Simulation summary

According to ωB97M-V//ωB97X-D3(BJ), the gas-phase dissociation Mo(iPr)Cl5⁺ (rearranged) → MoCl5 + iPr⁺ (remark: not checked against measurements) has a dissociation energy at 0 K of 1.13 eV. According to ωB97X-D3(BJ), gaseous PtMe3(OH)⁻ (doublet, in loosely held pieces, anion of: hydroxotrimethylplatinum) has a Hirshfeld charge on the Pt atom of -0.11 e and a Hirshfeld spin population on the Pt atom of 0.81.